First-principles data

DFT-r2SCAN run on Cu3LiO3 [P4/mmm] finished: density = 5.92 g cm⁻³, E_hull (compound itself excluded from the hull) = 52 meV/atom, atomization energy per atom = 4.07 eV atom⁻¹, N(EF) = 0.36 per eV per atom
DFT-r2SCAN run on LaGdO2Cl2 [P4mm] finished: density = 5.95 g cm⁻³, E_hull (compound itself excluded from the hull) = 13 meV/atom, atomization energy per atom = 6.14 eV atom⁻¹
r2SCAN+U run on KNa2Ni3O6 [C2/m] finished: density = 4.66 g cm⁻³, E_hull (compound itself excluded from the hull) = 44 meV/atom
DFT-PBE run on BiTe2 [P4/nmm] finished: density = 8.02 g cm⁻³, E_hull (compound itself excluded from the hull) = 145 meV/atom, atomization energy per atom = 2.51 eV atom⁻¹, N(EF) = 0.60 per eV per atom
DFT-r2SCAN run on SrMg(CO3)2 [R-3] finished: density = 3.36 g cm⁻³, E_hull (compound itself excluded from the hull) = 10 meV/atom, atomization energy per atom = 5.91 eV atom⁻¹
r2SCAN+rVV10 run on BiYNa2S4 [C2] finished: density = 4.36 g cm⁻³, E_hull (compound itself excluded from the hull) = 29 meV/atom, atomization energy per atom = 4.17 eV atom⁻¹
DFT-PBE run on SrMgS2O8 [C2/m] finished: density = 3.07 g cm⁻³, E_hull (compound itself excluded from the hull) = -1 meV/atom, atomization energy per atom = 4.92 eV atom⁻¹
r2SCAN+rVV10 run on ZnCrO3 [P-1] finished: density = 5.58 g cm⁻³, atomization energy per atom = 4.76 eV atom⁻¹
DFT-r2SCAN run on Co7La2 [R-3m] finished: density = 8.25 g cm⁻³, atomization energy per atom = 4.49 eV atom⁻¹, N(EF) = 0.897 per eV per atom
DFT-r2SCAN run on Cu5NiLi2 [F222] finished: density = 7.04 g cm⁻³, E_hull (compound itself excluded from the hull) = 15 meV/atom, atomization energy per atom = 3.40 eV atom⁻¹, N(EF) = 0.30 per eV per atom
r2SCAN+U run on NiDyO3 perovskite [P21/c] finished: density = 8.47 g cm⁻³, E_hull (compound itself excluded from the hull) = -25 meV/atom
DFT-r2SCAN run on Rh2Ra7O11 [I4/mmm] finished: density = 8.85 g cm⁻³, E_hull (compound itself excluded from the hull) = 10 meV/atom, atomization energy per atom = 4.79 eV atom⁻¹, N(EF) = 0.34 per eV per atom
DFT-PBE run on Ru2PrGe2 [I4/mmm] finished: density = 8.64 g cm⁻³, E_hull (compound itself excluded from the hull) = -94 meV/atom, N(EF) = 0.48 per eV per atom
DFT-PBE run on CoTiAs [Pnma] finished: density = 7.42 g cm⁻³, E_hull (compound itself excluded from the hull) = 45 meV/atom, atomization energy per atom = 5.22 eV atom⁻¹, N(EF) = 0.22 per eV per atom
DFT-r2SCAN run on full-Heusler SnMnPd2 finished: density = 9.84 g cm⁻³, atomization energy per atom = 4.20 eV atom⁻¹, N(EF) = 0.376 per eV per atom
r2SCAN+rVV10 run on GdBrCl [R3m] finished: density = 5.42 g cm⁻³, atomization energy per atom = 4.56 eV atom⁻¹
r2SCAN+U+rVV10 run on Ra2CrWO6 [C2/m] finished: density = 9.26 g cm⁻³
r2SCAN+U+rVV10 run on VCrBr4 [C2/c] finished: density = 4.49 g cm⁻³, E_hull (compound itself excluded from the hull) = 6 meV/atom
r2SCAN+rVV10 run on Sn2Tl2S5 [C2/c] finished: density = 5.73 g cm⁻³, E_hull (compound itself excluded from the hull) = 10 meV/atom, atomization energy per atom = 3.51 eV atom⁻¹ [observed: density = 5.73 g/cm³ (monoclinic, calculated from X-ray cell)]
r2SCAN+rVV10 run on copper chromite (CuCr2O4) [I41/amd] finished: density = 5.53 g cm⁻³, E_hull (compound itself excluded from the hull) = 7 meV/atom, atomization energy per atom = 5.28 eV atom⁻¹ [observed: density = 5.4 g/cm³ (tetragonal spinel)]
DFT-r2SCAN run on MgDy2Si2 [P4/mbm] finished: density = 6.25 g cm⁻³, E_hull (compound itself excluded from the hull) = -52 meV/atom, N(EF) = 0.28 per eV per atom
DFT-r2SCAN run on Ni2Zr2Mg [P4/mbm] finished: density = 6.30 g cm⁻³, E_hull (compound itself excluded from the hull) = -6 meV/atom, atomization energy per atom = 4.85 eV atom⁻¹, N(EF) = 0.64 per eV per atom
r2SCAN+rVV10 run on cubic antiperovskite Ca3AsN finished: density = 3.30 g cm⁻³, E_hull (compound itself excluded from the hull) = 6 meV/atom, atomization energy per atom = 4.22 eV atom⁻¹
DFT-r2SCAN run on Cr5KSe8 [P2/m] finished: density = 4.87 g cm⁻³, E_hull (compound itself excluded from the hull) = 22 meV/atom, atomization energy per atom = 3.68 eV atom⁻¹